Calculated properties

At the PBE level, the (11-20) surface of In2Ga2AlP5 (space group R3m) (6.0 Å film) shows an electron affinity of 4.76 eV.